First-principles data

At the r2SCAN+rVV10 level, the band of the antisymmetric N-C stretch of CH3 bonded to N (mixed with the rock of CH3 bonded to N; one mode per cell) at the reacting site after the step O-Hf(C5H5)(NMe2)2* → O-HfH(C5H5)(NMe2)* + MeN=CH2 (earlier: HfCp(NMe2)3 binds at O-H and loses NMe2 as HNMe2) on α-cristobalite SiO2(101) with 4.9 single silanols per nm² (1.6 nm² cell) (remark: the product may have lower forms) shows a mean bond distance of the stretching bonds of 1.450 Å, a bond-parallel Cartesian force constant k∥ between the two bonded atoms of 20.3 eV/Å² and a contrib. of named motion to band of 72 %.